DFT results

AlZnMg (Imma) by HSE06 → density of states within about 0.2 eV of the Fermi level 0.322 states/eV per atom
GaCdAsO (R3m) by LDA → density of states within about 0.2 eV of the Fermi level 0.106 states/eV per atom
L13 CuPt₃ by AM05 → density of states within about 0.2 eV of the Fermi level 0.815 states/eV per atom, mean Fermi velocity 5.078 10⁵ m/s
YPtP (P-6m2) by r²SCAN+SOC → density of states within about 0.2 eV of the Fermi level 0.362 states/eV per atom, mean Fermi velocity 5.554 10⁵ m/s
NbWAsP (Imm2) by LDA → density of states within about 0.2 eV of the Fermi level 0.411 states/eV per atom, mean Fermi velocity 4.766 10⁵ m/s
TiMoSSe3 (P3m1), -0.8% biaxial strain in the (0001) plane by HSE06+D3(BJ) → density of states within about 0.2 eV of the Fermi level 0.132 states/eV per atom, energy relative to the unstrained cell 1.745 meV/atom, mean in-plane stress, positive in tension -1.899 GPa
TiNbSi₄ (Amm2) by HSE06 → density of states within about 0.2 eV of the Fermi level 0.330 states/eV per atom
elpasolite-type AgKCs₂F₆ by OFR2 (remark: doubtful: a missing or small moment may come from starting with too little spin, or none) → density of states within about 0.2 eV of the Fermi level 1.029 states/eV per atom